| formula | space group | case | functional | result |
|---|---|---|---|---|
| magnesium germanium phosphide | Pna21 | (010) face, 16.3 Å film | r2SCAN+rVV10 | conduction band minimum below the vacuum level 4.05 eV |
| BAlAs2 | P-4m2 | - | GGA-PBE | computed largest spacing between adjacent energy levels near the Fermi level 0.623 eV; computed HOMO-LUMO energy gap ΔEHL 0.623 eV |